Simulation summary

With B1WC, we obtain for Cu4Hf2Se5S [Pm] (remark: doubtful: it includes the strain energy of another functional's geometry) an energy of mixing from Cu2HfS3 and Cu2HfSe3 in the P21/m structure of -0.366 meV/atom.